Q: What does PBE0@PBE give for BaSrHf2O6 in P4/mmm?
A: The computed VBM–CBM gap is 6.14 eV.

Q: What does DFT-r2SCAN give for LuCuSn in P63mc (-0.8% biaxial strain in the (10-10) plane)?
A: The computed VBM–CBM gap is 0.00 eV.

Q: What does vdW-DF give for HfTi2W3N6 in P3m1 (+2% biaxial strain in the (0001) plane, other dimensions held)?
A: The computed VBM–CBM gap is 0.00 eV.

Q: What does DFT-HSE06 give for SnZrSi2O8 in I-4m2 (on the lattice of SnGeSi2O8)?
A: The computed VBM–CBM gap is 5.65 eV.